formula	space group	method	heat of formation [eV/atom]
BiCu2Sr2Ba5	Cmc2_1, no. 36	r²SCAN+rVV10	-0.25
NbNa3S4	P-42_1c, no. 114	r²SCAN+rVV10	-1.29
C40 tantalum digermanide	P6_422, no. 181	PBEsol	-0.32
AlCoMgO4	Imma, no. 74	r2SCAN	-2.55